First-principles data

- Y₂PdSn [Amm2, orthorhombic]: r2SCAN meta-GGA C_abs/V of a small sphere in water (400–700 nm) 21 μm²/μm³, C_abs/V of a small sphere in water (700–1350 nm) 6.5 μm²/μm³
- Y₆CP₂Se₃ [C2/m, monoclinic]: r2SCAN meta-GGA C_abs/V of a small sphere in water (400–700 nm) 9.0 μm²/μm³, C_abs/V of a small sphere in water (700–1350 nm) 18 μm²/μm³
- Ti₂IrAl₃ [P6₃/mmc, hexagonal]: r2SCAN meta-GGA C_abs/V of a small sphere in water (400–700 nm) 16 μm²/μm³, C_abs/V of a small sphere in water (700–1350 nm) 4.6 μm²/μm³
- YPdIn₅ [P4/mmm, tetragonal]: r2SCAN meta-GGA C_abs/V of a small sphere in water (400–700 nm) 14 μm²/μm³, C_abs/V of a small sphere in water (700–1350 nm) 4.4 μm²/μm³
- CaRh₂GeSi [I4mm, tetragonal]: r2SCAN meta-GGA C_abs/V of a small sphere in water (400–700 nm) 20 μm²/μm³, C_abs/V of a small sphere in water (700–1350 nm) 6.3 μm²/μm³
- Li₄Yb(BO₃)₂ [Pnnm, orthorhombic]: r2SCAN meta-GGA C_abs/V of a small sphere in water (400–700 nm) 5.7 μm²/μm³, C_abs/V of a small sphere in water (700–1350 nm) 2.4 μm²/μm³
- Y2BiWO8 [Cmmm]: r2SCAN meta-GGA C_abs/V of a small sphere in water (400–700 nm) 7.0 μm²/μm³, C_abs/V of a small sphere in water (700–1350 nm) 8.4 μm²/μm³
- In3AsS2 [Immm]: r2SCAN meta-GGA C_abs/V of a small sphere in water (400–700 nm) 16 μm²/μm³, C_abs/V of a small sphere in water (700–1350 nm) 11 μm²/μm³
- Ti₆C₅ [C2/m, monoclinic]: r2SCAN meta-GGA C_abs/V of a small sphere in water (400–700 nm) 12 μm²/μm³, C_abs/V of a small sphere in water (700–1350 nm) 5.7 μm²/μm³
- Nb2WRh9 [P4/mmm]: r2SCAN meta-GGA C_abs/V of a small sphere in water (400–700 nm) 5.7 μm²/μm³, C_abs/V of a small sphere in water (700–1350 nm) 2.3 μm²/μm³
- V₂Ni₃Pt₄ [C2/m, monoclinic]: r2SCAN meta-GGA C_abs/V of a small sphere in water (400–700 nm) 7.2 μm²/μm³, C_abs/V of a small sphere in water (700–1350 nm) 2.4 μm²/μm³
- TaRh₂Au [P4/mmm, tetragonal]: r2SCAN meta-GGA C_abs/V of a small sphere in water (400–700 nm) 6.2 μm²/μm³, C_abs/V of a small sphere in water (700–1350 nm) 2.3 μm²/μm³